| Formula | Symmetry | Case | Functional | Energy of formation [eV] |
|---|---|---|---|---|
| ZnAlON | Pmc21 | neutral O vacancy, O-rich | r²SCAN | 6.1 |
| LaPtGa | Pnma | V_La^0 center, La-rich limit | r²SCAN | 3.0 |
| YZnAsO | P4/nmm | neutral As vacancy, As-rich | r²SCAN | 2.4 |
| BaTiSi3O9 | P-6c2 | neutral Ba vacancy, Ba-rich | r²SCAN | 11.4 |
| Mg2CrRh5B2 | P4/mbm | V_B^0 center, B-rich limit | r²SCAN | 1.7 |
| wolframite indium orthotantalate | - | V_In^0 center, In-rich limit | r²SCAN | 9.5 |
| Ca2LaZn4Si4 | Immm | V_Si^0 center, Wyckoff 4i, x = 0, y = 0, z = 0.31, silicon-rich growth | r²SCAN | 1.5 |
| rock-salt ZrN | Fm-3m | neutral N vacancy, N-rich | r²SCAN | 3.6 |